Relaxed structures from a DFT study of Au on Al's site in AlN (P63mc)

They can include metastable forms, forms that only their symmetry keeps from distorting, and reference structures, such as a clean host or a free molecule. Many lattices were held, and may come from another functional. Learned potentials proposed many of the starting structures, and made any amorphous part.

A supercell with the defect (79 Al, 1 Au and 80 N atoms, charge +2, net moment 2 μB), relaxed in HSE06:
160
Lattice="-12.4285 0 0 6.2142 -5.3817 9.9579 -1.5536 13.4542 0" pbc="T T T"
Al -6.198 1.806 0.001
Al -3.124 1.808 0
Al -12.505 1.863 0.027
Al -9.245 1.862 0.027
Al -10.875 4.493 0
Al -7.749 4.502 0.01
Al -4.663 4.486 0.011
Al -1.57 4.502 0.003
Al -9.308 7.152 0.008
Al -6.211 7.174 0.013
Al -3.122 7.154 0.01
Al -10.855 9.765 0.029
Al -1.575 9.766 0.027
Al -7.758 9.855 0.008
Al -4.671 9.857 0.007
Al -9.231 12.593 0.03
Al -6.214 12.566 0.005
Al -3.197 12.595 0.03
N -10.875 -0.898 1.837
N -7.755 -0.89 1.903
N -4.661 -0.893 1.899
N -1.565 -0.889 1.902
N -9.308 1.802 1.901
N -6.213 1.794 1.898
N -3.109 1.795 1.897
N -0.013 1.802 1.9
N -10.876 4.48 1.898
N -7.764 4.489 1.914
N -4.661 4.487 1.915
N -1.556 4.485 1.899
N -9.315 7.166 1.913
N -6.213 7.175 1.925
N -3.113 7.169 1.914
N -0.001 7.172 1.898
N -10.874 9.85 1.903
N -7.765 9.865 1.912
N -4.663 9.866 1.912
N -1.556 9.85 1.902
Al -7.756 0.906 2.505
Al -4.66 0.901 2.495
Al -1.565 0.907 2.504
Al -10.876 0.956 2.471
Al -9.32 3.603 2.497
Al -6.211 3.585 2.494
Al -3.106 3.588 2.493
Al -0.005 3.604 2.499
Al -10.877 6.274 2.489
Al -7.763 6.278 2.507
Al -4.663 6.274 2.506
Al -1.553 6.275 2.492
Al -9.311 8.957 2.497
Al -6.213 8.967 2.503
Al -3.117 8.958 2.498
Al -0.001 8.954 2.503
Al -10.825 11.631 2.472
Al -1.603 11.631 2.472
Al -7.754 11.66 2.499
Al -4.673 11.66 2.499
N -9.333 -1.786 4.357
N -6.215 -1.788 4.391
N -3.105 -1.789 4.391
N 0.011 -1.787 4.357
N -7.768 0.9 4.392
N -4.66 0.898 4.392
N -1.552 0.899 4.391
N 1.552 0.885 4.356
N -9.327 3.585 4.39
N -6.215 3.582 4.393
N -3.103 3.584 4.391
N 0.001 3.586 4.392
N -7.762 6.281 4.436
N -4.666 6.281 4.436
N -1.551 6.275 4.39
N 1.551 6.276 4.387
N -9.326 8.974 4.39
N -6.214 8.964 4.433
N -3.102 8.974 4.391
N -0.001 8.968 4.391
Al -7.771 -0.891 4.973
Al -4.66 -0.892 4.983
Al -1.55 -0.89 4.974
Al 1.552 -0.894 4.981
Al -9.323 1.789 4.974
Al -6.212 1.788 4.984
Al -3.106 1.791 4.983
Al -0.002 1.794 4.977
Al -7.77 4.462 4.974
Al -4.657 4.462 4.973
Al -1.552 4.481 4.982
Al 1.55 4.483 4.982
Al -9.341 7.182 4.971
Al -6.214 7.175 4.969
Al -3.088 7.182 4.972
Al 0 7.173 4.977
Al -7.783 9.879 4.973
Al -4.645 9.879 4.974
Al -1.547 9.869 4.974
Al 1.546 9.869 4.973
N -6.232 -3.574 6.869
N -3.089 -3.574 6.871
N 0.004 -3.579 6.872
N 3.103 -3.578 6.871
N -7.779 -0.895 6.87
N -4.66 -0.9 6.882
N -1.542 -0.895 6.871
N 1.552 -0.896 6.871
N -6.215 1.785 6.883
N -3.102 1.783 6.881
N 0.006 1.792 6.874
N 3.097 1.784 6.871
N -7.773 4.459 6.873
N -4.656 4.459 6.873
N -1.553 4.482 6.884
N 1.553 4.484 6.882
N -9.342 7.186 6.869
N -3.087 7.185 6.87
N 0 7.18 6.875
N -6.214 7.174 7.099
Al -7.844 6.234 7.41
Al -4.585 6.233 7.411
Al -6.214 9.057 7.413
Al -6.225 -1.774 7.459
Al -3.095 -1.773 7.462
Al 0.004 -1.789 7.472
Al 3.101 -1.788 7.469
Al -7.776 0.896 7.463
Al -4.657 0.895 7.47
Al -1.544 0.896 7.467
Al 1.549 0.893 7.474
Al -6.215 3.571 7.462
Al -3.093 3.567 7.466
Al 0.002 3.582 7.471
Al 3.091 3.568 7.464
Al -1.537 6.274 7.46
Al 1.537 6.275 7.46
Al -3.094 8.979 7.458
Al 0 8.974 7.459
Al 3.094 8.98 7.457
N -4.661 -4.221 9.324
N -4.436 6.149 9.325
N 4.435 6.15 9.324
N -1.547 -4.48 9.365
N 1.554 -4.484 9.363
N 4.653 -4.478 9.364
N -6.227 -1.762 9.36
N -3.092 -1.763 9.365
N 0.003 -1.791 9.373
N 3.102 -1.788 9.37
N -4.657 0.9 9.372
N -1.542 0.898 9.371
N 1.546 0.89 9.375
N 4.651 0.904 9.367
N -6.215 3.583 9.368
N -3.087 3.563 9.371
N 0.001 3.581 9.375
N 3.086 3.563 9.368
N -1.532 6.269 9.365
N 1.532 6.269 9.364
Au -6.214 7.172 9.729
Al -6.216 1.773 9.957
